Simulation summary

Compound & Space group & System & Functional & Result \\
\hline
orthorhombic HfZrGeSiO$_8$ & Pmmm & - & AM05 & enthalpy of formation -2.62 eV per atom \\
monoclinic ZrNa$_4$CO$_6$ (100) & C2 & 4.7 Å film & LDA & VBM depth below vacuum 4.32 eV \\
monoclinic NiFeSi$_2$ (001) & P2$_1$ & 8.9 Å film & PET-OMAD-S (machine-learned potential) & specific surface energy 2.89 J m-2 \\
BPS4 & I-4 & - & LDA & shear modulus (VRH average) 31.27 GPa; polycrystalline Young's modulus (Hill) 76.47 GPa; single-crystal elastic constant C11 88.15 GPa; single-crystal elastic constant C12 -0.95 GPa; single-crystal elastic constant C13 45.53 GPa; single-crystal elastic constant C33 79.71 GPa \\
monoclinic Ir$_3$RhO$_8$ & P2/m & neutral iridium vacancy (site 1 of 2), 24-atom cell, from the pure elements & GGA-PBE & E$_f$ 3.28 eV \\
orthorhombic Au$_2$MgSiS$_4$ & Pmn2$_1$ & 2D form, 2 layers & LDA & conduction band minimum below the vacuum level 3.82 eV \\
BaHCl & P4/nmm & - & PET-OMAD-S (machine-learned potential) & enthalpy of formation -1.64 eV per atom \\
Mg4ZnO5 & C2/m & (110) surface, 11.3 Å film & GGA-PBEsol & VBM depth below vacuum 5.09 eV \\